{"formula": "Ni3Mn2Si", "sg": "P6_3/mmc", "case": "Zn_Si, 1/6 substitution", "xc": "DFT (r2SCAN)", "ΔE_sub [eV]": 1.50}
{"formula": "WV4Ti", "sg": "F-43m", "case": "Hf_V, 1/16 substitution", "xc": "DFT (PBEsol)", "ΔE_sub [eV]": 1.32}
{"formula": "4Ha-NbSe2", "case": "Cl_Se (site 1 of 4), 1/24 substitution", "xc": "PET-OMat-S (machine-learned potential)", "remark": "doubtful: it includes the strain energy of another functional's geometry", "ΔE_sub [eV]": -1.01}
{"formula": "Cd2Mg2SeTe3", "sg": "R3m", "case": "vanadium at the Cd position (next to 4 Te), 1/8 substitution", "xc": "WC", "remark": "doubtful: it includes the strain energy of another functional's geometry", "ΔE_sub [eV]": 1.47}
{"formula": "SnSi5C6", "sg": "R3", "case": "N_C (site 2 of 4), 1/24 substitution", "xc": "DFT (LDA)", "remark": "doubtful: it includes the strain energy of another functional's geometry", "ΔE_sub [eV]": -0.39}
{"formula": "Sn3SeTe2", "sg": "P-3m1", "case": "S substituting for Se, 1 in 4", "xc": "DFT (PBEsol)", "remark": "doubtful", "ΔE_sub [eV]": 0.06}
{"formula": "CdMg2Se2Te", "sg": "Cm", "case": "Hg_Cd, 1/6 substitution", "xc": "DFT (r2SCAN)", "ΔE_sub [eV]": 0.94}
{"formula": "YGeS", "sg": "I4/mmm", "case": "In_Ge, 1/10 substitution", "xc": "DFT (r2SCAN)", "ΔE_sub [eV]": 0.15}